## orthorhombic CsMg2Cd2As3 (Pmmm), Zn_Cd center, site fraction 1/8
DFT-r2SCAN results
unit cell dimension a: 4.439 Å
b-axis length: 4.498 Å
unit-cell edge length c: 10.90 Å
mean dopant–neighbour distance over the 4 closest atoms: 2.624 Å
volumetric strain based on volume per atom: -1.144 %

## tetragonal InGa5Sb6 (P-4m2), Hg_Ga center (site 3 of 3), site fraction 1/10
DFT-r2SCAN results
energy of substitution: 1.0 eV

## (11-20) hexagonal LaIrZn surface (P-6m2), t_film = 4.3 Å
DFT-HSE06 results
calculated band gap: 0.0 eV

## (11-20) rhombohedral Pd2Te3 surface (R-3m), t_film = 8.1 Å
DFT-PBEsol results
E_vac − EF: 4.7 eV